Calculated properties

Ga3IrBa [Imma, orthorhombic] was studied in DFT (r2SCAN), where its magnitude of the Ir quadrupole coupling constant equals 215 MHz and its highest-frequency Ir NQR line equals 113 MHz.
HgIrP2O8 [C2/m, monoclinic] was studied in hybrid DFT (HSE06), where its calculated Eg (direct) equals 1.43 eV.
The point defect Mn_La in AgLa3SiSe7 [P63, hexagonal] (in the growth that favours it most) was studied in r2SCAN with HSE06 band edges (remark: further charges may be stable), where its midgap formation energy equals 1.06 eV.
Cu2LaAs2O4Se2 [C2/m, monoclinic] was studied in DFT (r2SCAN), where its visible light transmission (VLT) through a 10 nm film equals 61 %.
Within DFT (r2SCAN), BaAgPdF6 [P1] is found to have a square root of the a-axis mean-square displacement of Pd at 298 K of 0.110 Å, an rms displacement of Pd along the b axis at 298 K of 0.089 Å, a r.m.s. amplitude of thermal vibration of Pd along the c-axis at T = 298 K of 0.090 Å, a square root of the a-axis mean-square displacement of F at 298 K of 0.144 Å, an rms displacement of F along the b axis at 298 K of 0.133 Å and a r.m.s. amplitude of thermal vibration of F along the c-axis at T = 298 K of 0.132 Å.
Interstitial O in MgSn2O5 [Cmcm] (in the growth that favours it most) was studied in r2SCAN with HSE06 band edges, where its ΔEf(q = +2) with the Fermi energy at the VBM equals 0.61 eV.
Within r2SCAN+rVV10, Au-197 Mossbauer data on AuO2F [C2221, orthorhombic] is found to have a quadrupole splitting (QS) at the Au site of 0.87 mm/s, a principal EFG component Vzz at the Au site of 7.34 ×10²¹ V/m² and an EFG asymmetry (Au) of 0.87.
Within r2SCAN+rVV10 shifted to the HSE06 gap, TaTe2Cl6 [P-1, triclinic] is found to have a coefficient of direct absorption for 589 nm light of 16 per μm.
Within r2SCAN with HSE06 band edges, the point defect Gd_La in Zn2YLaAs2O2 [P4mm, tetragonal] (in the growth that favours it most) is found to have a ΔEf(q = 0) with the Fermi energy at the VBM of -0.07 eV.
Within DFT (r2SCAN), OsTi4Hf [C2/m, monoclinic] is found to have a magnitude of the Os quadrupole coupling constant of 166 MHz and a highest-frequency Os NQR line of 85.7 MHz.
Within r2SCAN+rVV10, cubic C(100) grown on rhombohedral KErS2(10-11) is found to have a potential step due to the interface dipole of 1.87 eV.
ZnBa2AsN [P21/m, monoclinic] was studied in HSE06 with spin–orbit coupling, where its intrinsic charge-carrier density (ni, 600 K) equals 4.5e+14 cm^-3.
Within DD-RSH-CAM, the point defect V_Sb in Pt4ZrHf2Sb4 [I-42m, tetragonal] (site 4e at 0 0 0.27) is found to have an E(+/0) - E_VBM of 0.27 eV, an E_CBM - E(+/0) of 1.01 eV, an E(0/-) - E_VBM of 0.49 eV and an E_CBM - E(0/-) of 0.80 eV.
Within hybrid DFT (HSE06), Cu2YF8 [I422, tetragonal] is found to have a calculated electronic band gap of 0.18 eV.
palladium(II) disulfate (PdS2O7) [P21/c, monoclinic] (at 300 K) was studied in DFT (r2SCAN), where its grain-interior phonon thermal conductivity parallel to a at 100 nm grain size equals 2.3 W/m-K, its phonon thermal conductivity in the b direction inside one 100 nm grain equals 1.5 W/m-K and its grain-interior phonon thermal conductivity parallel to c at 100 nm grain size equals 1.6 W/m-K.
Ir-193 Mossbauer data on Al4IrNiY2 [Amm2, orthorhombic] was studied in DFT (r2SCAN), where its quadrupole splitting (QS) at the Ir site equals -0.32 mm/s, its principal EFG component Vzz at the Ir site equals -1.88 ×10²¹ V/m² and its EFG asymmetry (Ir) equals 0.79.
Within r2SCAN with spin–orbit coupling, Co2TaZr [P21/m, monoclinic] is found to have a MAE density of 0.065 MJ/m³ and an E_MAE of 0.012 meV per magnetic atom.
Within DFT (r2SCAN), TiWMn2 [Fm-3m] is found to have a formation energy relative to the convex hull of 26 meV per atom.
Within DFT (r2SCAN), AlCoNb [P-62m, hexagonal] is found to have a spin stiffness D of 482 meV Å² and an exchange stiffness A of 4.6 pJ/m.
GaAu2Sr [Pnma, orthorhombic] was studied in DFT (r2SCAN), where its principal EFG component Vzz at the Au site equals -27.9 ×10²¹ V/m² and its EFG asymmetry (Au) equals 0.69.
Within DFT (r2SCAN), Cu3Ru4O12 [Im-3] is found to have a Curie point temperature of 216 K, a TMF of 350 K, a Weiss temperature θW of -157 K and a magnon band width of 488 meV.
AuAs4 [P21/c, monoclinic] was studied in DFT (r2SCAN), where its principal EFG component Vzz at the Au site equals 11.5 ×10²¹ V/m², its EFG asymmetry (Au) equals 0.90, its magnitude of the Au quadrupole coupling constant equals 152 MHz and its highest-frequency Au NQR line equals 85.7 MHz.
ZnMnTeO6 [P-31c] was studied in r2SCAN with spin–orbit coupling, where its m_orb(Mn) for M ∥ [−0.04 0 1] equals -0.014 μB and its m_orb(Mn) for M ∥ [1 0 0.01] equals -0.013 μB.
Within GW (G₀W₀@r2SCAN), CuAg2PSe4 [I-4, tetragonal] is found to have a calculated electronic band gap of 1.26 eV.